{"formula": "orthorhombic CaCo3Si2", "sg": "Imma", "xc": "r2SCAN+DMFT at 600 K with a fixed double counting, paramagnetic", "paramagnetic DMFT band gap [eV]": 0.0, "ratio of the DMFT effective mass to the band mass": 1.33, "γ per formula unit (DMFT) [mJ/(mol K²)]": 10.3, "largest single-axis instantaneous local moment from dynamical mean-field theory [Bohr magnetons]": 1.30, "largest dynamically screened local magnetic moment along a single axis in the paramagnetic phase (DMFT) [Bohr magnetons]": 0.18}
{"formula": "VF3", "sg": "R-3c", "xc": "r2SCAN+U", "formation energy [eV per atom]": -3.19, "experimental value": "formation enthalpy = -1297 kJ/mol (298.15 K)"}
{"formula": "orthorhombic In3Mg5", "sg": "Fmmm", "xc": "DFT (r2SCAN)", "calculated density [g cm⁻³]": 4.31, "energy above the convex hull of competing phases [meV per atom]": 11, "atomisation energy per atom [eV per atom]": 2.09, "density of states at the Fermi energy [per eV per atom]": 0.33}
{"formula": "monoclinic MnPt2Se6", "sg": "C2/m", "xc": "DFT (r2SCAN)", "bulk modulus B [GPa]": 27}
{"formula": "monoclinic hexafluoroethane", "sg": "C2/m", "case": "(011) slab", "xc": "r2SCAN+D4", "specific surface energy [J/m²]": 0.07}
{"formula": "C15 Co2Sc", "xc": "PBEsol+DMFT at 600 K with a fixed double counting", "minimum of the magnetic-ion character at the VBM and at the CBM (DMFT, 0 if gapless or if the gap is set by a wide band) [%]": 0.00}
{"formula": "trigonal ordered Cd0.2Zn0.8S", "sg": "P3m1", "xc": "DFT (r2SCAN)", "shear modulus [GPa]": 30, "elastic modulus [GPa]": 78}
{"formula": "monoclinic Li3Ni4O8Sb", "sg": "C2/m", "case": "(110) slab", "xc": "DFT (r2SCAN)", "specific surface energy [J/m²]": 1.66}
{"formula": "cubic GaO3Sc", "sg": "Pm-3m", "xc": "hybrid DFT (HSE06)", "cell volume per atom [A^3/atom]": 10.4}
{"formula": "triclinic ordered Cd0.6Zn0.4Te0.2Se0.8", "sg": "P1", "xc": "HSE06+D3", "theoretical band gap [eV]": 1.81}
{"formula": "CaRh5P3", "sg": "Cmcm", "xc": "DFT (r2SCAN)", "cell volume per atom [A^3/atom]": 15.6}
{"formula": "rhombohedral Fe9Nb2Y", "sg": "R-3m", "xc": "DFT (r2SCAN)", "calculated density [g cm⁻³]": 7.68, "energy above the convex hull of competing phases [meV per atom]": 7, "atomisation energy per atom [eV per atom]": 4.93, "density of states at the Fermi energy [per eV per atom]": 0.59}